We ran r²SCAN+U, with HSE06's ε∞ on double perovskite WNiCa2O6 and found that its total (electronic + ionic) dielectric constant is 18.4.
We ran r²SCAN, with PBEsol+U's ε∞ on tetragonal MnMgTe2 (space group P-4m2) and found that its total (electronic + ionic) dielectric constant is 8.4.
When GaAl2P3 (space group Cc) is calculated with r²SCANh, the total (electronic + ionic) dielectric constant is 9.8.
We ran hybrid DFT (HSE06) on hexagonal AuLaO2 (space group P63/mmc) and found that its total (electronic + ionic) dielectric constant is 12.3.
When orthorhombic AlCdAsSe (space group Pca21) is calculated with DFT (r2SCAN), the total (electronic + ionic) dielectric constant is 10.3.
We ran r²SCANh on Li7BiO6 (space group R3) and found that its total (electronic + ionic) dielectric constant is 9.7.
We ran r²SCAN+rVV10 on orthorhombic ScSbS3 (space group Pnma) and found that its total (electronic + ionic) dielectric constant is 25.6.
We ran hybrid DFT (HSE06) on tetragonal VLaO4 (space group I41/amd) and found that its total (electronic + ionic) dielectric constant is 12.1.